First-principles data

When [Ca(C$_2$H$_5$O$_7$P$_2$)(H$_2$O)$_6$]⁻ in aqueous solution (distorted capped trigonal prismatic, singlet, ligand bound by 1 phosphoryl O, protonated at alcohol O and phosphoryl O; ligand, in any protonation state: 1-hydroxyethane-1,1-diphosphonate) is calculated with B3LYP-D4/C-PCM with no outer waters, the Ca–O_phosphoryl distance is 2.274 angstrom, the shortest bond distance between calcium and an aqua ligand is 2.439 angstrom and the greatest calcium–oxygen bond length to an aqua ligand is 2.474 angstrom.